DFT results

the reaction MoO2(CH3C(O)CHC(CH2)O)(acac)* → MoO2(acac)* + CH3C(O)CHC(CH2)O* on Mo(321) (acac: acetylacetonate) was studied in rev-vdW-DF2 (remark: this method missed its lab check; the barrier may be far too high, as the path may not begin at the reactant's lowest pose; an earlier saddle may be higher), where its activation energy from the adsorbed reactant equals 0.74 eV.
Within rev-vdW-DF2, the reaction Ru(EtCp)* → Ru(cyclo[C(CHCH3)CHCHCHCH])* + H* on Ru(10-11) (remark: this method missed its lab check) is found to have an activation energy from the adsorbed reactant of 0.60 eV.